When the (010) GaAu2Mg3Ca2 surface in #8 (thickness t = 6.5 Å) is calculated with DFT (r2SCAN), the specific surface energy is 0.91 J/m². We ran DFT (r2SCAN) on the (10-10) Al3RuNb2 surface in #194 (thickness t = 13.4 Å) and found that its specific surface energy is 1.90 J/m². We ran DFT (r2SCAN) on the (11-20) ZnV4GeC2 surface in #187 (thickness t = 7.3 Å) and found that its specific surface energy is 2.60 J/m². When the (110) InPt2Sc surface in #123 (thickness t = 7.3 Å) is calculated with r²SCAN+SOC, the specific surface energy is 0.96 J/m². When the (100) surface of BaBi5 in Immm (7.6 Å film) is calculated with DFT (PBEsol) (remark: doubtful: the cell's symmetry or starting geometry may have kept it from a lower structure), the specific surface energy is 0.43 J/m². We ran PET-OMAD-S (machine-learned potential) on the (001) Zr4YN4 surface in #87 (thickness t = 4.5 Å) and found that its specific surface energy is 1.48 J/m². We ran hybrid DFT (HSE06) on the (11-20) Ga2NiBa surface in #166 (thickness t = 8.3 Å) (remark: doubtful: it includes the strain energy of another functional's geometry) and found that its specific surface energy is 0.80 J/m². When the (110) Al4ScY3 surface in #123 (thickness t = 9.9 Å) is calculated with hybrid DFT (HSE06) (remark: doubtful: it includes the strain energy of another functional's geometry), the specific surface energy is 1.16 J/m². We ran hybrid DFT (HSE06) on the (110) Cu2Au4Sr3 surface in #12 (thickness t = 8.3 Å) (remark: doubtful: it includes the strain energy of another functional's geometry) and found that its specific surface energy is 0.73 J/m². When the (001) RhTi2 surface in #139 (thickness t = 9.7 Å) is calculated with r²SCAN+D3(BJ)-ATM, the specific surface energy is 3.09 J/m². We ran PET-OMat-S (machine-learned potential) on the (010) surface of Pt4NiGa in Cmmm (11.1 Å film) and found that its specific surface energy is 1.60 J/m². We ran DFT (r2SCAN) on the (0001) surface of V3C2 in R-3c (4.6 Å film) and found that its specific surface energy is 3.32 J/m². We ran vdW-DF3-opt2 on the (010) surface of KNa2P in Pmmn (6.4 Å film) (remark: doubtful: it includes the strain energy of another functional's geometry) and found that its specific surface energy is 0.36 J/m². When the (110) AlZnPdTi surface in #216 (thickness t = 8.7 Å) is calculated with PET-OMAD-S (machine-learned potential), the specific surface energy is 1.51 J/m². We ran PET-MAD-S 1.6 (machine-learned potential) on the (11-20) SnSc4C2Se surface in #187 (thickness t = 5.1 Å) and found that its specific surface energy is 1.60 J/m². We ran DFT-LDA on the (100) Ga2InBaGe surface in #5 (thickness t = 9.7 Å) (remark: doubtful: it includes the strain energy of another functional's geometry) and found that its specific surface energy is 0.62 J/m². When the (010) surface of AgInSTe in Cc (8.6 Å film) is calculated with DFT (r2SCAN), the specific surface energy is 0.35 J/m². When the (010) surface of V3Cu in Cmmm (7.8 Å film) is calculated with hybrid DFT (HSE06) (remark: doubtful: it includes the strain energy of another functional's geometry), the specific surface energy is 2.36 J/m². We ran r²SCAN+SOC on the (11-20) AlZnBa2 surface in #160 (thickness t = 8.9 Å) and found that its specific surface energy is 0.52 J/m². When the (010) disodium cyanamide surface in #12 (thickness t = 9.9 Å) is calculated with N12 (remark: doubtful: it includes the strain energy of another functional's geometry), the specific surface energy is 0.26 J/m². When the (100) ordered CdS0.5Te0.5 surface in #31 (thickness t = 13.1 Å) is calculated with DFT (r2SCAN), the specific surface energy is 0.30 J/m². We ran r²SCAN+D3(BJ)+SOC on the (110) Au4Nb surface in #87 (thickness t = 13.5 Å) (remark: doubtful: it includes the strain energy of another functional's geometry) and found that its specific surface energy is 1.63 J/m². When the (100) V5Nb3 surface in #65 (thickness t = 7.8 Å) is calculated with hybrid DFT (HSE06) (remark: doubtful: it includes the strain energy of another functional's geometry), the specific surface energy is 2.44 J/m². We ran DFT (r2SCAN) on the (10-10) Al5Si surface in #189 (thickness t = 12.7 Å) and found that its specific surface energy is 1.04 J/m².